Computed values

Q: What does r²SCAN give for a neutral Na vacancy in Na6O2BrCl [Fm-3m] (40-atom cell)?
A: The average displacement of first-nearest-neighbor atoms away from the defect site is 0.107 Å and the maximum host-atom displacement Δr_max is 0.168 Å.

Task: estimate the GGA-PBEsol result for Hf_Ti^{×} in ordered Hf0.5Ti0.5O2 [No. 12] (36-atom cell).
Answer: average displacement of first-nearest-neighbor atoms away from the defect site 0.084 Å and maximum host-atom displacement Δr_max 0.111 Å

Task: estimate the PBE+D3(BJ) result for Se_Sb^{×} (6-fold site) in Sb2Se3 (diantimony triselenide) [No. 62] (40-atom cell).
Answer: average displacement of first-nearest-neighbor atoms away from the defect site 0.019 Å and maximum host-atom displacement Δr_max 0.370 Å

Task: estimate the GGA-PBE result for V_C^{×} in beta-carborundum (54-atom cell).
Answer: average displacement of first-nearest-neighbor atoms away from the defect site 0.022 Å and maximum host-atom displacement Δr_max 0.022 Å

Q: What does DFT-LDA give for V_N^{×} in willemite-II trisilicon tetranitride [No. 220] (28-atom cell)?
A: The average displacement of first-nearest-neighbor atoms away from the defect site is -0.061 Å and the maximum host-atom displacement Δr_max is 0.077 Å.

Q: What does GGA-PBEsol give for V_Sc^{×} in ScIn2GaN4 [No. 156] (32-atom cell)?
A: The average displacement of first-nearest-neighbor atoms away from the defect site is 0.209 Å and the maximum host-atom displacement Δr_max is 0.220 Å.

Task: estimate the GGA-PBEsol result for V_Pb^{×} (8-fold site) in shandite-type Pd3Pb2S2 (28-atom cell).
Answer: average displacement of first-nearest-neighbor atoms away from the defect site 0.001 Å and maximum host-atom displacement Δr_max 0.043 Å

Q: What does GGA-PBEsol give for a neutral O vacancy in Ba2TiSnO6 [Fm-3m] (30-atom cell)?
A: The average displacement of first-nearest-neighbor atoms away from the defect site is 0.011 Å and the maximum host-atom displacement Δr_max is 0.247 Å.

Q: What does GGA-PBE give for V_Ti^{×} in Heusler TiFe2Sn [No. 225] (32-atom cell)?
A: The average displacement of first-nearest-neighbor atoms away from the defect site is 0.008 Å and the maximum host-atom displacement Δr_max is 0.038 Å.

Q: What does GGA-PBE give for Si_Nb^{×} in Ti2NbTaSi4 [No. 47] (32-atom cell)?
A: The average displacement of first-nearest-neighbor atoms away from the defect site is 0.011 Å and the maximum host-atom displacement Δr_max is 0.305 Å.

Q: What does GGA-PBEsol give for a neutral P vacancy in BaIr2P2 [I4/mmm] (25-atom cell)?
A: The average displacement of first-nearest-neighbor atoms away from the defect site is -0.009 Å and the maximum host-atom displacement Δr_max is 0.083 Å.

Task: estimate the GGA-PBEsol result for V_N^{×} in B2NP [No. 156] (36-atom cell).
Answer: average displacement of first-nearest-neighbor atoms away from the defect site -0.386 Å and maximum host-atom displacement Δr_max 1.732 Å

Q: What does GGA-PBEsol give for Ag_S^{×} in AgInSTe [No. 160] (28-atom cell)?
A: The average displacement of first-nearest-neighbor atoms away from the defect site is 0.060 Å and the maximum host-atom displacement Δr_max is 0.152 Å.

Task: estimate the GGA-PBE result for a neutral Mo vacancy in NbMoRu6 [P4/mmm] (under +2% of biaxial strain in the (001) plane, 32-atom cell).
Answer: average displacement of first-nearest-neighbor atoms away from the defect site -0.030 Å and maximum host-atom displacement Δr_max 0.046 Å

Q: What does rVV10 give for a neutral Te-on-Ge antisite (site 2 of 4) in Sn4Ge4Se7Te [Pm] (32-atom cell)?
A: The average displacement of first-nearest-neighbor atoms away from the defect site is 0.210 Å and the maximum host-atom displacement Δr_max is 0.680 Å.

Q: What does GGA-PBEsol give for Ge_Si^{×} (site 2 of 4) in HfGeSi2O8 [No. 25] (24-atom cell)?
A: The average displacement of first-nearest-neighbor atoms away from the defect site is 0.064 Å and the maximum host-atom displacement Δr_max is 0.099 Å.

Task: estimate the PBE+D3(BJ) result for V_Se^{×} (site 2 of 3) in Ga8Te3Se3S2 [No. 156] (48-atom cell).
Answer: average displacement of first-nearest-neighbor atoms away from the defect site -0.326 Å and maximum host-atom displacement Δr_max 0.326 Å

Q: What does r²SCAN give for V_Al^{×} (site 2 of 3) in In3Al3As2Sb4 [No. 156] (48-atom cell)?
A: The average displacement of first-nearest-neighbor atoms away from the defect site is -0.130 Å and the maximum host-atom displacement Δr_max is 0.432 Å.

Task: estimate the GGA-PBEsol result for V_O^{×} (next to 4 Mg and 2 Mn) in Mg3MnO4 [No. 221] (32-atom cell).
Answer: average displacement of first-nearest-neighbor atoms away from the defect site -0.014 Å and maximum host-atom displacement Δr_max 0.122 Å

Task: estimate the GGA-PBE result for V_Ag^{×} in hexagonal disilver oxide (27-atom cell).
Answer: average displacement of first-nearest-neighbor atoms away from the defect site 0.150 Å and maximum host-atom displacement Δr_max 0.152 Å

Task: estimate the GGA-PBEsol result for V_O^{×} (next to 2 Mg and 2 Zr) in Mg2ZrO4 [No. 74] (28-atom cell).
Answer: average displacement of first-nearest-neighbor atoms away from the defect site -0.014 Å and maximum host-atom displacement Δr_max 0.124 Å

Task: estimate the GGA-PBE result for Cs_K^{×} (next to 2 Br and 4 I) in CsK2RbI2Br2 [No. 119] (32-atom cell).
Answer: average displacement of first-nearest-neighbor atoms away from the defect site 0.150 Å and maximum host-atom displacement Δr_max 0.173 Å

Q: What does r²SCAN give for V_O^{×} (next to 1 Ge, 1 Si and 1 Ti) in Ti2SiGeO8 [No. 71] (36-atom cell)?
A: The average displacement of first-nearest-neighbor atoms away from the defect site is 0.010 Å and the maximum host-atom displacement Δr_max is 0.667 Å.

Q: What does rev-vdW-DF2 give for V_Mo^{×} in ordered W0.5Mo0.5Se2 [No. 187] (24-atom cell)?
A: The average displacement of first-nearest-neighbor atoms away from the defect site is -0.056 Å and the maximum host-atom displacement Δr_max is 0.056 Å.

Task: estimate the GGA-PBEsol result for Y_Sc^{×} (site 2 of 2) in Y2Sc3N5 [No. 12] (30-atom cell).
Answer: average displacement of first-nearest-neighbor atoms away from the defect site 0.066 Å and maximum host-atom displacement Δr_max 0.067 Å

Task: estimate the r²SCAN result for V_N^{×} (next to 2 Al and 2 B) in AlBN2 [No. 26] (64-atom cell).
Answer: average displacement of first-nearest-neighbor atoms away from the defect site 0.012 Å and maximum host-atom displacement Δr_max 0.271 Å

Q: What does GGA-PBE give for Ge_Zr^{×} (site 1 of 2) in Zr2GeSiO8 [No. 82] (24-atom cell)?
A: The average displacement of first-nearest-neighbor atoms away from the defect site is -0.036 Å and the maximum host-atom displacement Δr_max is 0.230 Å.

Task: estimate the r²SCAN result for V_Be^{×} in BeMg2S2Se [No. 156] (24-atom cell).
Answer: average displacement of first-nearest-neighbor atoms away from the defect site 0.261 Å and maximum host-atom displacement Δr_max 0.399 Å

Q: What does GGA-PBE give for a neutral Ge vacancy (site 3 of 3) in Ge3Si7 [P1] (30-atom cell)?
A: The average displacement of first-nearest-neighbor atoms away from the defect site is -0.351 Å and the maximum host-atom displacement Δr_max is 0.520 Å.

Q: What does r²SCAN give for V_Pt^{×} (next to 1 Se and 5 Te) in Pt3Se2Te4 [No. 8] (27-atom cell)?
A: The average displacement of first-nearest-neighbor atoms away from the defect site is 0.086 Å and the maximum host-atom displacement Δr_max is 0.369 Å.

Q: What does r²SCAN give for V_Ge^{×} in rutile germanium(IV) oxide (24-atom cell)?
A: The average displacement of first-nearest-neighbor atoms away from the defect site is 0.075 Å and the maximum host-atom displacement Δr_max is 0.084 Å.

Q: What does r²SCAN give for V_O^{×} (next to 3 Mg and 1 Zn) in ordered Mg0.5Zn0.5O [No. 160] (28-atom cell)?
A: The average displacement of first-nearest-neighbor atoms away from the defect site is -0.059 Å and the maximum host-atom displacement Δr_max is 0.296 Å.